At the DD-RSH-CAM level, KAgCl2 (R-3m) shows a computed band gap of 7.5 eV.
At the PET-MAD-S 1.6+D3(BJ) (machine-learned potential) level, MgZn2Cl6 (C2/m) shows an energy of formation of -1.7 eV per atom.
According to HSE06, Ag2AuCoO4 (Pm, monoclinic) has a largest spin moment on one atom of 1.797 μB.
According to LDA, Ba3MgAg2 (P4/mmm) has a computed band gap of 0.0 eV.